[transition-state theory on r²SCAN+rVV10] clean (0001) facet of Ru, reaction Hf(NMe2)4 → Hf(NMe2)3* + NMe2* (Hf(NMe2)4 = tetrakis(dimethylamido)hafnium) at a full inhibitor layer of 1-hexene (bound by BuCHCH2 → C6H11* + ½ H2; 4.4 per nm²), at a gas pressure of 10 Pa, in a 1.57 nm² simulation cell (remark: not checked against measurements; from a constrained structure, not a true saddle; with estimated vibrations): log10 of the attempt frequency for reaction from the adsorbed state in s⁻¹ at 250 °C = 8.6, log10 of the forward rate constant from the adsorbed state (s⁻¹) at 250 °C = -33.8